PBEsol+D3(BJ) predicts that the (11-20) rhombohedral zinc silicon nitride surface in R3m (d<sub>slab</sub> = 9.3 Å) has an electron affinity χ of 4.24 eV. MACE-MPA-0 (machine-learned potential) gives tetragonal MgZnBiSbN<sub>4</sub> in I-4m2 (remark: doubtful: the cell and its end members may not have kept one structure) a mixing enthalpy with respect to I-4m2 Mg<sub>2</sub>BiSbN<sub>4</sub> and I-4m2 Zn<sub>2</sub>BiSbN<sub>4</sub> of -8.802 meV atom⁻¹. PW91 gives hexagonal Ba<sub>2</sub>PtAuAs<sub>2</sub> in P-6m2 (remark: doubtful) a near-Fermi-level density of states (DOS, window half-width ≈ 0.4 eV) of 0.327 states/eV per atom. PBE gives the (001) silicon surface (d<sub>slab</sub> = 9.6 Å, hydrogen termination) a surface energy γ relative to the bulk crystal and gas-phase H<sub>2</sub> of 0.467 J/m². PBEsol gives trigonal Cr<sub>3</sub>NiSb<sub>4</sub> in P-3m1 a near-Fermi-level density of states (DOS, window half-width ≈ 0.2 eV) of 0.735 states/eV per atom, a spin polarization around the Fermi energy of -8.60 % and a max. atomic spin moment m<sub>s</sub> of 2.724 Bohr magnetons. LDA predicts that a B substitutional on C (BC) (next to 6 Zr) in cubic Zr<sub>3</sub>TiC<sub>4</sub> in Pm-3m (1 out of 16) has a near-Fermi-level density of states (DOS, window half-width ≈ 0.4 eV) of 0.185 states/eV per atom. PBEsol gives the (100) orthorhombic MnVO<sub>4</sub> surface in Cmmm (d<sub>slab</sub> = 6.3 Å) a near-Fermi-level density of states (DOS, window half-width ≈ 0.2 eV) of 0.422 states/eV per atom, a spin polarization around the Fermi energy of -32.83 % and a max. atomic spin moment m<sub>s</sub> of 2.209 Bohr magnetons. PBE gives the neutral Sb vacancy (VSb) in monoclinic KSbS<sub>2</sub> in C2/c (32-site supercell) a mean outward displacement of first-shell atoms from the defect site of 1.114 angstrom and a displacement d<sub>max</sub> of the most displaced host atom of 1.304 angstrom.